polar orthorhombic ZrO2 (space group 29) with cation-site Cd at 9.38% and compensating O vacancies on 4.69% of the O sublattice, σ = 0, single SQS configuration, Zr29Cd3O61 / r2SCAN+rVV10 (remark: the polar phase is strongly distorted) / effective coordination number of Cd 5.9 / mean bond length of Cd 2.303 Å / effective coordination number of Zr 6.4 / mean bond length of Zr 2.135 Å / effective coordination number of O 3.3 / mean bond length of O 2.143 Å